With r2SCAN+rVV10, we obtain for initially bare Si(100), with buckled dimers (p(2×2)), after adsorbing 1.7 Cl per nm² (1.18 nm² cell) a mean Bader charge before the modification (surface Si bonded to 1 Cl of the added atoms) of -0.01 e, a mean Bader charge after the modification (surface Si bonded to 1 Cl of the added atoms) of 0.70 e, a mean length of the intact back bonds to Si before the modification (surface Si bonded to 1 Cl of the added atoms) of 2.352 Å and a mean length of the intact back bonds to Si after the modification (surface Si bonded to 1 Cl of the added atoms) of 2.377 Å.
With rev-vdW-DF2, we obtain for the reaction Ru(Me-amd)2* → Ru(CH3NC(CH2)NCH3)(Me-amd)* + H* on Ru(10-11) (Me-amd: N,N'-dimethylacetamidinate) (remark: this method missed its lab check) an activation barrier from the adsorbed reactant of 0.23 eV.
Calculations on an Al-site vacancy (V_Al) in wurtzite aluminium nitride in P63mc, no. 186 (ground-state configuration in each charge state) with hybrid DFT (HSE06) (remark: not checked against measurements) yield a transition level above valence band (-1/-2) of 2.39 eV, a pressure coefficient of the transition level's height above the valence band (-1/-2) of 11 meV/GPa and a pressure coefficient of the transition level's depth below the conduction band (-1/-2) of 33 meV/GPa.
Calculations on a pair of neutral Cd and Cs atoms in vacuum (lowest electronic state found, classical scattering, repulsive part of the potential, Cs projectile on a stationary Cd target, lab-frame energy) with scalar-relativistic r2SCAN (remark: not checked against measurements) yield a nuclear stopping cross section (at 218 eV) of 619 eV Å², a nuclear stopping cross section (at 655 eV) of 1190 eV Å², a nuclear stopping cross section (at 2182 eV) of 2260 eV Å² and a nuclear stopping cross section (at 6547 eV) of 3630 eV Å².
With DFT (r2SCAN), we obtain for a Zn atom (neighbours O at 1.95, 1.99, 2.06 and 2.12 Å; nearest metal Zn at 2.86 Å; 2.29 Å from the defect) at interstitial H (charge 0; as H on metal; nearest metals Zn at 1.7 Å, Zn at 2.3 Å, In at 2.7 Å, Ga at 2.7 Å and Zn at 3.0 Å) in amorphous phase of In-Ga-Zn-O with 1:1:2 cation stoichiometry (remark: a learned potential made the glass; the isotropic part lacks core polarization; this form is never the stable one in HSE06) an isotropic ⁶⁷Zn hyperfine coupling of -18.2 MHz, a principal ⁶⁷Zn hyperfine value (smallest in size) of -16.9 MHz, a principal ⁶⁷Zn hyperfine value (middle in size) of -18.6 MHz and a principal ⁶⁷Zn hyperfine value (largest in size) of -19.0 MHz.
With HSE06 ΔSCF on r2SCAN+rVV10 geometries, we obtain for a C atom (in a molecule with no bond to the surface; bonded to 3 H and N; one of 4 alike) of intact adsorbed SiMe2(NMe2)2 on α-cristobalite SiO2(101) with 4.9 single silanols per nm² (coverage 0.61 per nm²) (remark: not checked against measurements) a core-level C 1s binding-energy shift (relative to C bonded to 3 H and N in gaseous SiMe2(NMe2)2) of 0.05 eV.
With PBEsol on HSE06 geometries, we obtain for a silicon–carbon divacancy (V_Si–V_C) in 4H-carborundum (4H polytype, charge 0, spin 1, on the hexagonal site of Si and the quasi-cubic site of C, about Cs symmetry, nucleus: Si with 4 C at 1.83 to 1.91 Å, 1.83 Å from the atom with the most spin, mean of 2 alike, the highest in isotropic coupling's size of 3 such) (remark: the ground state is unsure; the isotropic part lacks core polarization) an isotropic ²⁹Si hyperfine coupling a of 9.42 MHz and an axial ²⁹Si hyperfine coupling b (A∥ = a + 2b) of -0.31 MHz.
With ωB97M-V/SMD//B3LYP-D4, we obtain for the aqueous Si(OSiH3)(OH)2-OSiH3 + NH2O⁻ reaction (Si–O cleavage, SiO2 cluster model) (1 M etchant, 3 more waters treated explicitly, associative channel) (remark: this method missed its lab check) a gas-phase electronic part of the Gibbs energy barrier at 25 °C of 53.0 kJ/mol, a continuum solvation part of the Gibbs energy barrier at 25 °C of 3.6 kJ/mol, a zero-point part of the Gibbs energy barrier at 25 °C of -2.1 kJ/mol, a thermal enthalpy part of the Gibbs energy barrier at 25 °C of -2.2 kJ/mol and an entropic (-TΔS) part of the Gibbs energy barrier at 25 °C of 5.9 kJ/mol.
With PBEsol on HSE06 geometries, we obtain for the Si–N complex (Si_Ga–N_O) in indium gallium zinc oxide in P2/m, no. 10 (Ga and Zn ordered in rows, charge +1, spin 1/2, on the O site with 2 Ga and 2 Zn at a mean 2.03 Å, about C1 symmetry, nucleus: Si with 3 O at 1.64 to 1.69 Å and 1 N at 1.76 Å, part of the defect, 1.76 Å from the atom with the most spin) a net spin on the atom (in its Voronoi cell) of -0.003 electrons.
Calculations on the band of the Si-O stretch of OH bonded to Si (mixed with the motion of the slab's own bonds; bend of OH bonded to Si; the higher in wavenumber of 2 such; one mode per cell) on Si0.5Ge0.5(100), with OH on each dimer's Si and H on its Ge, on alternate sides of the row (cell area 1.2 nm²) with r2SCAN+rVV10 (remark: not checked against measurements; this method's intensities are noisy on Si and Ge, and weak ones by twofold or more; one random arrangement of the alloy) yield an infrared intensity (per cell, field normal to the surface) of 1.0 km/mol.
Calculations on an O atom (bonded to 3 Ga; 3.27 Å from the defect) at interstitial H (charge +1; as a hydroxyl; nearest metals Ga at 2.4 Å, Ga at 2.5 Å, Zn at 2.8 Å, Zn at 2.9 Å and Zn at 3.3 Å) in amorphous Ga-Zn mixed oxide with a molar Ga-to-Zn ratio of 2:1 with DFT (r2SCAN) (remark: not checked against measurements; a learned potential made the glass; includes a lasting rearrangement of the glass; without the cell's charged background, about 0.2 eV higher per unit of positive charge; with the core hole its sign may differ) yield an initial-state O 1s binding-energy shift (relative to its element's mean in the defect-free film) of -0.32 eV and an initial-state O 1s binding-energy shift (relative to the same atom without the defect) of 0.31 eV.
With PBE0-D4//rev-vdW-DF2, we obtain for solid Y(C2H12B2N)3(thf) (C2H12B2N has SMILES [BH3-][N+]([BH3-])(C)C) (molecular crystal, space group Pca21, 8 formula units per primitive cell) (remark: the same calculation in rev-vdW-DF2 missed its lab check on differences between like compounds) a static sublimation energy (no vibrations) of 114.8 kJ/mol, a sublimation enthalpy at 298 K (estimated as the static energy minus 2RT) of 109.9 kJ/mol and a D4 dispersion part of the static sublimation energy of 121.5 kJ/mol.
Calculations on SiH2Cl2 adsorbed on the clean m-ZrO2(-111) surface (coverage 0.75 per nm², reacted: split into SiH2Cl (on O and Zr) and Cl (on Zr), 1 Si-Cl bond opened) with r2SCAN+rVV10 (remark: not checked against measurements; other products may be lower) yield a reactive adsorption energy from the gas (negative if exothermic) of -2.72 eV.
Calculations on an O atom (bonded to 3 In and 1 Zn; 3.85 Å from the defect) at interstitial H (charge +1; as a hydroxyl; nearest metals In at 2.4 Å, In at 2.5 Å, In at 2.6 Å, In at 2.8 Å and In at 3.3 Å) in amorphous In-Zn oxide (In:Zn = 5:1) with DFT (r2SCAN) (remark: not checked against measurements; a learned potential made the glass; without the cell's charged background, about 0.2 eV higher per unit of positive charge; with the core hole its sign may differ) yield an initial-state O 1s binding-energy shift (relative to its element's mean in the defect-free film) of 0.53 eV and an initial-state O 1s binding-energy shift (relative to the same atom without the defect) of 0.26 eV.
Calculations on a 4-layer stack of H-MoTe2 in AbA CaC AcA CaC stacking (atomic planes listed from the bottom, A/B/C for anions and a/b/c for cations) with DFT-LDA (remark: not checked against measurements) yield a valence band maximum relative to the vacuum above of -4.975 eV and a conduction band minimum relative to the vacuum above of -4.227 eV.
With RPBE on rescaled r2SCAN geometries, we obtain for the Al-N pair (Al on Cu's site and interstitial N) in Cu in Fm-3m (108-site supercell, 3.23 Å apart, sharing 3 host neighbours, N beside 6 Cu) (remark: not checked against measurements) a binding energy (positive if they attract) of -0.050 eV.
Calculations on solid Al(iPr-guan)2(NMe2) (molecular solid crystallizing in C2/c, primitive cell containing 2 formula units) with r2SCAN+rVV10//rev-vdW-DF2 (remark: the same calculation in rev-vdW-DF2 missed its lab check on differences between like compounds) yield a static sublimation energy (no vibrations) of 142.8 kJ/mol and a sublimation enthalpy at 298 K (estimated as the static energy minus 2RT) of 137.8 kJ/mol.
Calculations on one Ni atom on free-standing monolayer 1H-WSe2 with a vacancy of one W and three of its Se neighbours (cut from the upper face) (where it lands from above, in a periodic sheet of 77 atoms) with HSE06+rVV10 on r2SCAN+rVV10 geometries yield a highest filled level relative to the vacuum (on the atom's side) of -5.28 eV and a lowest empty level relative to the vacuum (on the atom's side) of -4.27 eV.
With binary-encounter-Bethe (BEB) theory on Hartree-Fock orbitals with an ωB97M-V threshold, we obtain for gaseous VCl3(NHMe) (name: trichloro(methylamido)vanadium) (remark: not checked against measurements; its ionization threshold is unsure; Hartree-Fock's electronic state may differ from DFT's) a peak total electron-impact ionization cross section of 16.8 Å² and an electron energy at the peak of the ionization cross section of 75 eV.
Calculations on Li at the Ga position (Li_Ga) in alpha-gallium mononitride (net charge -2 per defect, number density 1 x 10^20/cm^3, scattering by free charge carriers excluded) with HSE06 (partly with r2SCAN force constants) + T-matrix and Boltzmann transport (remark: the same calculation in r2SCAN missed its lab check on dopants that give free carriers; the defect's scattering is probably a little low) yield a lattice thermal conductivity at 300 K (perpendicular to c) of 138 W/(m K) and a lattice thermal conductivity at 300 K (along c) of 131 W/(m K).
With CCSD(T)//ωB97X-D3(BJ), we obtain for the gas-phase dissociative electron attachment e⁻ + AlH2Me → AlH2 + CH3⁻ (remark: not checked against measurements) a thermochemical threshold energy at 0 K of 3.44 eV.
With DFT (r2SCAN), we obtain for Sb substituting for Ge at the Lomer dislocation in germanium in Fd-3m, no. 227 (Burgers vector 1/2⟨110⟩, line along ⟨110⟩, glide plane (001), core structure: 5/7 ring, one defect per 16.1 Å of line) (remark: this method missed its lab check in Si; the clean dislocation would itself be charged; the crystal between the cell's cores is strongly sheared) a binding energy to the dislocation (positive if they attract, charge +1) of 0.41 eV.
Calculations on the reaction TiNCl* + H* → TiN* + HCl* on N/Ti-terminated TiN(100) with harmonic transition-state theory on RPBE//rev-vdW-DF2 (remark: freeing the products takes more than this barrier; a lower minimum lies just before the saddle; only an estimate, as no saddle converged; a reactant or product has no intact minimum) yield a log10 of the forward rate constant in s⁻¹ (200 °C, per site at unit coverages) of -8.8, a log10 of the forward rate constant in s⁻¹ (300 °C, per site at unit coverages) of -4.8 and a log10 of the forward rate constant in s⁻¹ (400 °C, per site at unit coverages) of -2.0.
Calculations on wurtzite GaN with Li on 2.08% of the cation sites and Zr on 4.17% of the cation sites (stress-free, one quasi-random Ga45Zr2LiN48 cell, uniform polarization reversal through the layered hexagonal structure) with DFT (PBEsol) (remark: not checked against measurements) yield a switching barrier of 390.1 meV per formula unit, an energy of the reversed state relative to the start, with the dopants left in place of -1.1 meV per formula unit and a spontaneous polarization (half the charge switched along c) of 131.1 μC/cm².